Computed values

- Sc2C in P-3m1, Ti substituting for Sc, 1 in 18: vdW-DF-cx (remark: doubtful: it includes the strain energy of another functional's geometry) substitutional energy -0.01 eV
- Sc4Ge3 in I-43d, In substituting for Ge, 1 in 12: DFT (r2SCAN) substitutional energy 1.61 eV
- Nb5Ge2Sb in Fmmm, No. 69, Cd_Sb, 1-in-4 replacement: PET-OMat-S (machine-learned potential) substitutional energy 1.20 eV
- In5Ga3Se4S4 in P1, No. 1, Sb_Se (site 2 of 4), 1-in-8 replacement: rVV10 substitutional energy 1.70 eV